DFT results

When Lu on Hf's site next to Nb on Hf's site in monoclinic HfO2 (space group P21/c) (charge +1, spin 1/2, about C1 symmetry, nucleus: O with 3 Hf at 2.03 to 2.16 Å, 2.74 Å from the atom with the most spin) is calculated with HSE06, the net p spin on the atom (in its PAW sphere) is 0.055 electrons.